F⁻-assisted hydrolysis of the Si–N bond in the silicon nitride cluster model Si(OH)3-NH2 in aqueous solution, 1 M etchant, 3 more waters treated explicitly, associative channel / ωB97M-V/SMD//B3LYP-D4 (remark: this method missed its lab check; a lower path may exist; ωB97M-V's Si-N barriers are far below those from measured etch rates) / gas-phase electronic contribution to ΔG‡ at 25 °C: -31.1 kJ/mol / implicit solvation term in ΔG‡ (25 °C): 31.7 kJ/mol / zero-point energy contribution to the Gibbs free energy of activation at 25 °C: 6.7 kJ/mol / thermal enthalpy correction to ΔG‡ (excluding ZPE) at 25 °C: -1.4 kJ/mol / −TΔ‡S (25 °C): 52.4 kJ/mol